## NbFeNi₂ [P4/mmm, no. 123]
r2SCAN + spin-orbit coupling results
orbital moments (spins along a, Fe): 0.039 μB

## BaAu₂P [I4̄m2, no. 119]
r2SCAN+rVV10 results
quadrupole coupling size (Au): 606 MHz
highest NQR line (Au): 324 MHz
field gradient Vzz (P): 0.06 ×10²¹ V/m²
field gradient's asymmetry (P): 0.00

## CsAuPuSe3 [Cmcm]
r2SCAN+rVV10 results
quadrupole coupling size (Au): 153 MHz
highest NQR line (Au): 76.9 MHz

## RhPd3In4 [P4/mmm]
DFT-r2SCAN results
shear modulus: 33.8 GPa
Young's modulus: 94.0 GPa
universal anisotropy index: 3.6

## TiNiRhPd [Pmmm, no. 47]
r2SCAN + spin-orbit coupling results
orbital moments (spins along c, Rh): 0.017 μB
orbital moments (spins along c, Pd): 0.010 μB

## Pd₆PtZn [P4/mmm, no. 123]
DFT-r2SCAN results
field gradient Vzz (Pt): 3.40 ×10²¹ V/m²
field gradient's asymmetry (Pt): 0.00

## HfFe₆Ge₆ [P6/mmm, no. 191]
r2SCAN + spin-orbit coupling results
magnetic anisotropy constant: -1.64 MJ/m³
magnetic anisotropy energy: -0.31 meV per magnetic atom

## Nb4FeGe [P4/mcc]
r2SCAN + spin-orbit coupling results
magnetic anisotropy constant: 0.11 MJ/m³
magnetic anisotropy energy: 0.067 meV per magnetic atom

## Pd₃AuP₈ [R3̄, no. 148]
DFT-r2SCAN results
field gradient Vzz (Au): -0.95 ×10²¹ V/m²
field gradient's asymmetry (Au): 0.00
quadrupole coupling size (Au): 12.6 MHz
highest NQR line (Au): 6.30 MHz

## h-BN, C–vacancy complex (CN–VN)
DFT-r2SCAN results
binding energy (positive if they attract) (C_N(-1) + v_N(-1) → C_N–v_N(-2)): -0.49 eV

## HgN₂Br₂ [C2/m, no. 12]
r2SCAN+rVV10 results
field gradient Vzz (Hg): -46.6 ×10²¹ V/m²
field gradient's asymmetry (Hg): 0.09
quadrupole coupling size (Hg): 436 MHz
highest NQR line (Hg): 218 MHz

## Sr6PdP [C2/m]
r2SCAN+rVV10 results
field gradient Vzz (P): -0.26 ×10²¹ V/m²
field gradient's asymmetry (P): 0.92

## Hg2(AsO4)F [C2/c], Gd on Hg's site, site 8f at 0.05 0.25 0.49, in equilibrium with the phases into which the crystal would decompose
r2SCAN with HSE06 band edges results
remark: further charges may be stable
formation energy with Fermi level in mid gap: 0.50 eV

## BaAu₂SnBi [I4̄m2, no. 119], Mössbauer hyperfine parameters of 197Au
r2SCAN+rVV10 results
quadrupole splitting (Au): -1.59 mm/s
field gradient Vzz (Au): -15.0 ×10²¹ V/m²
field gradient's asymmetry (Au): 0.02

## Cu (111) in contact with lithium niobate-type LiTaO₃ (112̄0)
r2SCAN+rVV10 results
remark: this method failed a lab check: a work of adhesion's change between two substrates
work of separation: 0.73 J/m²
work of adhesion (at most twice the metal's surface energy): 0.73 J/m²
contact angle: 127 degrees

## Sc2CrFe3 [P63/mmc]
r2SCAN + spin-orbit coupling results
orbital moments (spins along c, Sc): -0.005 μB
orbital moments (spins along c, Cr): -0.017 μB
orbital moments (spins along c, Fe): 0.052 μB
orbital moments (spins along a, Sc): -0.006 μB
orbital moments (spins along a, Cr): -0.019 μB
orbital moments (spins along a, Fe): 0.047 μB

## Ba₂NbO₄ [P2₁/c, no. 14]
DFT-r2SCAN results
volume: 18.5 Å³ per atom

## MnRh₂Ir₈ [C2/m, no. 12]
r2SCAN + spin-orbit coupling results
magnetic anisotropy constant: 0.66 MJ/m³
magnetic anisotropy energy: 0.63 meV per magnetic atom

## CdZn₃O₄ [Pmn2₁, no. 31], Cd interstitial (Cdᵢ), optimal growth conditions for forming the defect
r2SCAN with HSE06 band edges results
remark: further charges may be stable
formation energy with Fermi level at valence band top (charge +2): -1.33 eV
formation energy with Fermi level at valence band top (charge +1): 0.57 eV
formation energy with Fermi level at valence band top (charge 0): 2.53 eV

## PbSe (100) [Fm3̄m] covered by GeO₂ (100) [P4₂/mnm]
r2SCAN+rVV10 with HSE06 band edges results
remark: this method missed its lab check
conduction offset (film less substrate): -0.48 eV

## Tl₂CrSnBr₆ [P1̄, no. 2]
r2SCAN+U+rVV10 results
mean electron mass: 3.30 electron masses

## LaAu₂Si₂ [I4/mmm, no. 139]
DFT-r2SCAN results
quadrupole coupling size (Au): 162 MHz
highest NQR line (Au): 81.2 MHz
field gradient Vzz (Si): 0.96 ×10²¹ V/m²

## Al₃NO₃ glass, interstitial Cu atom (Cuᵢ)
DFT-HSE06 results
remark: this method missed its lab check in oxides; a learned potential made the glass; often inside a band
standard deviation over sites of the vertical level above valence band (charge +1 to +2): 0.44 eV

## NaPO₃ [P1̄, no. 2], calculated at 300 K
DFT-r2SCAN results
median free path (heat carriers): 5.5 nm
median lifetime (heat carriers): 2.2 ps

## Y2Co2Zn [C2/c]
DFT-r2SCAN results
mean spins by Hirshfeld partitioning (Co): 0.97 μB

## zinc-blende GaAs, Si–Zn complex (SiAs–ZnGa)
DFT-HSE06 results
transition level above valence band (0/-1): 0.14 eV
transition level below conduction band (0/-1): 1.20 eV
transition level above valence band (-1/-2): 0.58 eV
transition level below conduction band (-1/-2): 0.77 eV

## Ta₂Mn₃Os [R3̄m, no. 166], Mössbauer hyperfine parameters of 189Os
DFT-r2SCAN results
quadrupole coupling (Os): -0.28 mm/s

## Na₂Au₂UTe₄ [C2/m, no. 12]
r2SCAN+rVV10 results
band centre from the valence band top (filled shells, Te 5s): -11.50 eV
electrons per atom (filled shells, Te 5p): 4.5
band centre from the valence band top (filled shells, Te 5p): -2.93 eV

## Ag₂AuGa₈ [C2/m, no. 12], Mössbauer hyperfine parameters of 197Au
DFT-r2SCAN results
quadrupole splitting (Au): 0.94 mm/s
field gradient Vzz (Au): 8.80 ×10²¹ V/m²
field gradient's asymmetry (Au): 0.24

## LaAu₂Zn [Pnma, no. 62]
DFT-r2SCAN results
quadrupole coupling size (Au): 272 MHz
highest NQR line (Au): 137 MHz

## MgIn₂O₄ [Imma, no. 74]
DFT-r2SCAN results
hole polaron mass: 7.5 m_e

## Pd₄PtIn [Cmmm, no. 65]
DFT-r2SCAN results
field gradient Vzz (Pt): -8.32 ×10²¹ V/m²
field gradient's asymmetry (Pt): 0.69